{"compound": "monoclinic HfO2", "space_group": "P2_1/c", "system": "N substituting for O (NO), on the O site with 3 Hf neighbours at a mean 2.08 Å, net spin 1 μB at charge +4 and 0 μB at charge +3, in a metastable form at charge +3", "method": "HSE06", "remark": "it has rearranged away from the named sites; one charge is never the lowest (negative U); such values missed their lab check", "relaxation energy in charge state +4, from the equilibrium geometry of charge state +3 [eV]": 1.78, "HR factor, q = +4, starting at the q = +3 geometry": 54, "effective vibrational energy ħΩ of the charge +4 state along the +4/+3 configuration coordinate [meV]": 30, "relaxation energy in charge state +3, from the equilibrium geometry of charge state +4 [eV]": 1.79, "HR factor, q = +3, starting at the q = +4 geometry": 39, "effective vibrational energy ħΩ of the charge +3 state along the +4/+3 configuration coordinate [meV]": 42}